{"compound": "PtAu2In2Bi2", "space_group": "C2/m", "method": "r2SCAN+rVV10", "principal EFG component Vzz at the In site [×10²¹ V/m²]": 17.3, "asymmetry parameter η of the In EFG tensor": 0.31, "modulus of the indium nuclear quadrupole coupling e²Qq/h [MHz]": 323, "max. NQR freq. (In) [MHz]": 53.5, "principal EFG component Vzz at the Bi site [×10²¹ V/m²]": -21.3, "asymmetry parameter η of the Bi EFG tensor": 0.14}
{"compound": "RuZn2Al", "space_group": "Immm", "method": "r2SCAN", "E_f [eV/atom]": -0.4}
{"compound": "Rh2As", "space_group": "Pnma", "method": "r2SCAN", "ħω_p (intraband, unscreened) [eV]": 2.61, "smallest principal Drude plasma energy ħω_p [eV]": 2.36, "energy of the lowest plasmon mode [eV]": 23.39, "solar absorptance at zero transmittance [%]": 46, "fraction of daylight transmitted by a 10-nm-thick film [%]": 22, "spectral extent of optical hyperbolicity [eV]": 0.00}
{"compound": "orthorhombic Cu1 Ni14 Sn1", "space_group": "Amm2, #38", "method": "r2SCAN", "E_f [eV/atom]": 0.0}
{"compound": "monoclinic C8H16Au2N8Ni", "space_group": "C2/m, #12", "method": "r2SCAN+rVV10", "bulk/shear modulus ratio": 2.63, "vl [km s⁻¹]": 2.75, "speed of sound (transverse waves) [km s⁻¹]": 1.38, "average sound speed v_avg [km s⁻¹]": 1.55, "Debye temperature (ΘD) [K]": 213, "minimum lattice thermal conductivity κ_min [W/(m·K)]": 0.66}
{"compound": "trigonal Br9 Cs1 Rb2 Sb2", "space_group": "P-3m1, #164", "method": "HSE06", "calculated minimum vertical gap between the valence and conduction bands [eV]": 2.33, "calculated band gap including spin-orbit coupling [eV]": 2.18, "calculated smallest direct gap including spin–orbit coupling (SOC) [eV]": 2.22}
{"compound": "monoclinic Ag2 Rb2 S2 Se2 Zr1", "space_group": "C2, #5", "method": "r2SCAN+rVV10", "E_f [eV/atom]": -1.2}
{"compound": "trigonal La1 Mg1 Pd2 Si2", "space_group": "P-3m1, #164", "method": "r2SCAN", "principal EFG component Vzz at the La site [×10²¹ V/m²]": -2.21, "asymmetry parameter η of the La EFG tensor": 0.00, "modulus of the lanthanum nuclear quadrupole coupling e²Qq/h [MHz]": 11.0, "max. NQR freq. (La) [MHz]": 2.36, "principal EFG component Vzz at the Mg site [×10²¹ V/m²]": 0.81, "asymmetry parameter η of the Mg EFG tensor": 0.00}